Crystal	System	Functional	Remark	Lower limit of the common logarithm of the Ru(0001)-to-SiO₂ uptake-rate ratio at 150 °C	Upper bound on log10 of the uptake-rate ratio, Ru(0001) to SiO₂, at 150 °C
clean Ru(0001) vs. amorphous SiO₂ with 4.1 OH/nm²	initial uptake of (ethylcyclopentadienyl)(pyrrolyl)ruthenium after the inhibitor aniline (100 Pa; a full layer wherever it stays), precursor pressure of 10 Pa	transition-state theory on r2SCAN+rVV10 (no better than guessing on published processes)	this method missed its lab check on sticking probabilities; first steps on ideal surfaces, not a film's selectivity; one patch of a glass that a learned potential made; the limits are for a further step that takes 1 s or no time; the slab has a lower form; this approach missed its lab check on selectivity; uptake on Ru(0001) may be too high; uptake on SiO2 is rough	0.0	7.1